Simulation summary

At the PET-OMat-S (machine-learned potential) level, rhombohedral Cs₂Rb₂PCl (space group R3̄m, no. 166) shows a min. optical phonon freq. at Γ (imag. as negative) of 35.94 cm-1.
At the PBE+D3 level, Mg2LiGe (space group F-43m) shows a calculated electronic band gap of 0.00 eV.
According to PBE, cubic GaAs has an a of 5.748 angstrom, a density of 5.060 g/cm³ and a mean nearest-neighbour distance of 2.489 angstrom. Measurements on GaAs (F-43m) find a = 5.65 Å (unstrained) and a density of 5.3161 g/cm³ (298 K, given as specific gravity).
According to SevenNet-l3i5 (machine-learned potential), tetragonal GaCr₂ (space group I4/mmm, no. 139) has a G_Hill of 38.80 GPa, a Hill-averaged Young's modulus of 107.8 GPa, an elastic constant C11 of 162.4 GPa, an elastic constant C12 of 140.3 GPa, an elastic constant C13 of 161.1 GPa and an elastic constant C33 of 327.8 GPa.
At the PBE level, tetragonal Ru₂ScRbO₆ (space group P4/mmm, no. 123) shows a density of 5.958 g/cm³, a mean nearest-neighbour distance of 2.092 angstrom, an a of 3.989 angstrom, a unit cell dimension c of 7.507 angstrom and an average Sc-site bond length (12 nearest neighbors) of 2.599 angstrom.
At the PBEsol level, Cd3HgZnSe5 (space group Cm) shows a min. optical phonon freq. at Γ (imag. as negative) of 23.66 cm-1.
At the PBE+U level, monoclinic Sn₃MnNaO₈ (space group Cm, no. 8) shows an a of 14.69 angstrom, a b-axis length of 3.236 angstrom, a unit cell dimension c of 10.19 angstrom and a lattice parameter β (conventional cell) of 132.4 °.
At the LAK level, hexagonal VNbCrN₃ (space group P6̄2m, no. 189) shows a calculated electronic band gap of 0.00 eV.
According to PBE+D3, rhombohedral LaAlO3 (space group R-3c) (remark: doubtful: it includes the strain energy of another functional's geometry) has an E_form of -3.33 eV/atom. In experiments on LaAlO3 (R-3c), the formation enthalpy is -3.7345 eV/atom (perovskite, 298 K).
According to LDA, rhombohedral ordered Ge₀.₁₂₅Si₀.₈₇₅ (space group R3m, no. 160) (under biaxial strain of -1.5% in the (0001) plane) has a volume per atom of 19.6 Å³/atom.
At the PBE+D3(BJ) level, orthorhombic Sn₃WS₈ (space group Imm2, no. 44) (in the WMo₃S₈ lattice) shows a density of electronic states g(E) within roughly 0.4 eV on either side of the Fermi level of 0.256 states/eV per atom.
At the LDA level, rhombohedral TaWCSi (space group R3m, no. 160) shows a density of electronic states g(E) within roughly 0.2 eV on either side of the Fermi level of 0.711 states/eV per atom and a Fermi-surface average of v_F of 4.289 10⁵ m/s.
At the PBEsol+D3(BJ) level, a two-dimensional crystal of BiSbTe₃ (biaxially strained in plane by -1%) shows a ΔE vs. the undeformed cell of 1.612 meV per atom and a mean in-plane 2D stress (positive = tensile) of -0.820 N/m.
According to PBEsol, trigonal InYN₂ (space group P3m1, no. 156) (remark: without LO-TO splitting) has a highest phonon wavenumber at q = 0 (without LO–TO splitting) of 520 cm-1.
According to PBEsol, tetragonal PbSi₄C₅ (space group I4̄, no. 82) (remark: without LO-TO splitting) has a highest phonon wavenumber at q = 0 (without LO–TO splitting) of 808 cm-1.
According to SevenNet-0+D3(BJ) (machine-learned potential), monoclinic ordered Ga₁.₅Al₀.₅O₃ (space group Cm, no. 8) (-1% uniaxial strain parallel to [001]) has a volume per atom of 10.3 Å³/atom.